DFT results

According to HSE06, the rubidium copper tin fluoride RbCu2SnF8 (P-1) has a max. abs. magnetic moment per Cu atom (within atomic spheres) of 0.42 Bohr magnetons. According to HSE06, Cs2Au2SeS (Amm2) has a computed bandgap energy of 2.66 eV.